Simulation summary

1. bare Co(0001), surface Co atom (bonded to 9 Co, and to 2 C and Co of the adsorbate; 0.2 Å above the adsorbate-free surface's top heavy atom; one of 2 alike) beside intact adsorbed CoCp2, coverage 1.19 per nm²: r2SCAN+rVV10 (remark: partly dissociated, with a bond stretched by over 18%; at best metastable, as a reacted form is lower) shortest Co-Co bond distance 2.42 Å, longest Co–Co bond 2.56 Å, shortest Co–C_ads bond distance 2.26 Å, largest Co(surface)–C(adsorbate) bond distance 2.29 Å, d(Co_surf–Co_ads) 2.66 Å